Within vdW-DF-cx, Ti2NiPtGe2 (P-4m2) (remark: doubtful: it includes the strain energy of another functional's geometry) is found to have a ΔE_mix vs. F-43m TiPtGe and F-43m TiNiGe of 19.58 meV/atom.